Simulation summary

## LaMgFe2Al7 (010) surface [Pbam], Al termination above LaAl2
DFT (r2SCAN) results
E_surf: 1.60 J/m2